* bare Ru(0001), inhibitor layer of 1,3-dimethylimidazol-2-ylidene (bound by IMe → C5H7N2* + ½ H2), 1.57 nm² cell: rev-vdW-DF2//r2SCAN+rVV10 (remark: r2SCAN+rVV10 missed its lab check on layers' densities and losses) ΔE per molecule added, θ = 0 → 0.6 nm⁻² -2.42 eV, ΔE per molecule added, θ = 0.6 → 1.3 nm⁻² -2.28 eV, ΔE per molecule added, θ = 1.3 → 1.9 nm⁻² -2.06 eV, ΔE per molecule added, θ = 1.9 → 2.5 nm⁻² -2.06 eV, ΔE per molecule added, θ = 2.5 → 3.2 nm⁻² -1.75 eV, ΔE per molecule added, θ = 3.2 → 3.8 nm⁻² -0.62 eV
* methyl-terminated amorphous SiO2 with residual OH (2.8 Si-CH3 and 1.4 OH per nm²), a model of SiOCH, Mo(C6H6)2 adsorbed, surface cell area 1.45 nm², p = 10 Pa: transition-state theory on rev-vdW-DF2//r2SCAN+rVV10 (remark: not checked against measurements; a structure isn't fully relaxed; one patch of a glass that a learned potential made; the slab may have a lower form) lg θ_eq for molecular adsorption at 250 °C, with no reactions considered -7.3